1. the aqueous equilibrium [VO2(H2O)4]⁺ + C3H4O4 ⇌ [VO2(C3H4O4)(H2O)3]⁺ + H2O, ligand, in any protonation state: malonate: ωB97M-V/SMD//B3LYP-D4 with 12 explicit outer waters plus a DLPNO-CCSD(T) correction found without them (remark: not checked against measurements, and ωB97M-V/SMD's mean absolute error on binding constants is 1.8 log units) log Keq at 25 °C -4.0
2. N₂H₄ on H-precovered Ru(0001) at one monolayer, H in fcc hollows, intact molecule, surface coverage 0.99 nm^-2: r2SCAN+rVV10 (remark: not checked against measurements) E_slab+ads − E_slab − E_ads,free -0.69 eV
3. alpha-Al₂O₃ (R3̄c), antimony replacing aluminum, q = -1, S = 1/2, approximately C3 symmetry: DD-PBE0 on HSE06 geometries total spin-up minus spin-down population of the Al atoms 0.04 electrons, total spin-up minus spin-down population of the O atoms 0.42 electrons, total spin-up minus spin-down population of the Sb atoms 0.54 electrons
4. aqueous reaction of water with SiF₃-NHSiH₃ (a model cluster for silicon nitride) that breaks the Si–N bond with the help of H₂PO₄⁻, 3 additional explicit water molecules, 1 M etchant, associative mechanism: ωB97M-V/C-PCM//B3LYP-D4 (remark: this method missed its lab check; the change with temperature is unreliable; ωB97M-V's Si-N barriers are far below those from measured etch rates) common logarithm of the transition-state theory (TST) rate per bond per second in 1 molar etchant at 80 °C 6.0, common logarithm of the transition-state theory (TST) rate per bond per second in 1 molar etchant at 160 °C 6.7
5. 5-layer WSe₂ with AbA CaC AcA CaC AbA stacking, registry given bottom first, anions in caps: DFT (LDA) (remark: not checked against measurements) absolute VBM position (referenced to the vacuum above) -5.128 eV, conduction band edge Ec relative to the vacuum level on the upper side -4.177 eV
6. gas-phase reaction In(CH2tBu)Cl2 → InCl2 + CH2tBu: a collision-limit estimate on ωB97M(2)//PBE0-D3(BJ) (remark: not checked against measurements) upper-bound log10 k(p→∞) at 200 °C, with k in s⁻¹ -9.2, upper-bound log10 k(p→∞) at 300 °C, with k in s⁻¹ -4.1, upper-bound log10 k(p→∞) at 400 °C, with k in s⁻¹ -0.5
7. low-density non-crystalline InGaZnO₄ (mass density 5.24 g/cm³), Zn atom (bonded to 4 O at 1.92 to 2.18 Å), defect-free quenched configuration #4: LAK on r2SCAN geometries (remark: such values missed their lab check; a learned potential made the glass) ⁶⁷Zn quadrupole coupling C_Q (eQV_zz/h) 32.5 MHz
8. Rh (fcc) sigma-3 (111)[11̄0] symmetric tilt grain boundary containing S, one Rh atom replaced by solute per 0.75 nm² of GB, 1.8 Å from the boundary plane: DFT-r2SCAN (remark: this method missed its lab check) energy of the segregated solute minus that of the solute on a substitutional site in bulk Rh -0.04 eV
9. the reaction SiH2F* → SiHF* + H* on Ni-terminated δ-Ni2Si(100) (axes b < a < c): RPBE//rev-vdW-DF2 Ea from the adsorbed reactant 0.30 eV
10. clean (110) surface of NiAl, surface Ni atom (bonded to 6 Al and 4 Ni, and to Si of the adsorbate; 0.1 Å below the adsorbate-free surface's top heavy atom) beside intact adsorbed SiH3, surface concentration Γ = 1.08 nm⁻²: r2SCAN on r2SCAN+rVV10 geometries Bader charge on Ni in the ground state -1.74 e, final-state Bader charge of Ni, including the core-hole charge -0.92 e
11. gas-phase reaction HfI4 + Si(OCH3)(OSiH3)3 → Hf(CH3O)I3 + SiI(OSiH3)3, second reactant: a molecular model of a methoxy group; surface modeled: silica: transition-state theory with Eckart tunneling on ωB97M-V//ωB97X-D3(BJ) (remark: not checked against measurements; another of the model's groups binds in the highest saddle, which may lie too low; overstated, as the saddle lies below the reactants) log10 rate constant (cm3 molecule-1 s-1, 100 °C, high-P limit) -18.3, log10 rate constant (cm3 molecule-1 s-1, 200 °C, high-P limit) -18.2, log10 rate constant (cm3 molecule-1 s-1, 300 °C, high-P limit) -18.0, log10 rate constant (cm3 molecule-1 s-1, 400 °C, high-P limit) -17.9
12. regular C-C bond with added H near the interface of SiO2 on the polar faces of 4H-SiC (model 4), distance from interface 1 1.1 Å, within 4H-SiC, (0001) Si-face in contact with SiO₂: DFT-r2SCAN (remark: one site in one model; the passivant doesn't stay bonded at the defect; the defect moves or rebonds away from this site; the same calculation in HSE06 missed its lab check) Fermi level above the 4H-SiC VBM at which charge states +1 and 0 have equal formation energy 1.08 eV, Fermi level above the 4H-SiC VBM at which charge states 0 and -1 have equal formation energy 1.90 eV